Calculated properties

Q: What does RPBE//rev-vdW-DF2 give for atomic I on the (0001) facet of Ru precovered with 3.1 N,N′-dimethylacetamidinate ligands per square nanometre (1.59 nm² cell, Me-amd: N,N'-dimethylacetamidinate) (remark: the same calculation in rev-vdW-DF2 missed its lab check on clean surfaces)?
A: The ΔE_ads (negative for stable adsorption) is -2.07 eV.